First-principles data

Crystal	System	Theory	Shortest nonbonded Cl···Se distance between adsorbate Cl and surface Se [Å]
SiMe3Cl adsorbed on a free monolayer of MoSe2	associative (non-dissociative) adsorption at 0.66 nm⁻²	r2SCAN+rVV10	3.74